Computed values

When the titanium vanadium molybdenum nitride TiVMoN$_3$ (space group No. 156) is calculated with PBE, the atomic volume is 9.5 Å³/atom.